Calculations on Li2SO4 in Cmcm with HISS yield a computed largest eigenvalue gap in the neighborhood of the Fermi level of 9.452 eV and a computed energy separation between the highest filled and lowest empty states of 9.452 eV.